Simulation summary

Crystal, System, Theory, Remark, (+1/0) charge transition level above the VBM of monoclinic HfO2 [eV]
"H interstitial (H_i) near the interface, m-HfO2(001) on a-SiO2", "4.4 Å into the amorphous SiO2 from interface 2, bonded to 1 O at charge +1, bonded to 1 Si at charge -1", r²SCAN, one site in one model; a metastable level in HSE06; its depth differs with its charge; the same calculation in HSE06 missed its lab check, 3.81